Formula	Symmetry	Functional	Remark	Heat of formation [eV atom⁻¹]	measured
HfN	No. 216	r2SCAN	-	-1.63	HfN (Fm-3m): formation enthalpy -369.3 kJ/mol (298 K)
C18H14O2S2	P-1	rVV10	-	-0.13	-
Al3Se2	No. 166	SevenNet-0 (machine-learned potential)	doubtful: it relaxed to a cell whose proportions differ from the given one's by over 8%	-0.37	-
NbPtS3Se	No. 156	HSE06	doubtful: it includes the strain energy of another functional's geometry	-0.72	-
ordered SnZnTe0.75Se1.25	No. 35	LDA	doubtful: it includes the strain energy of another functional's geometry	-0.29	-
W2Si3C5	No. 44	MACE-MPA-0 (machine-learned potential)	-	0.19	-
Co4CuIn3	P3m1	MACE-MPA-0 (machine-learned potential)	-	0.40	-
AgAlPbS4	C2	HSE06	-	-0.45	-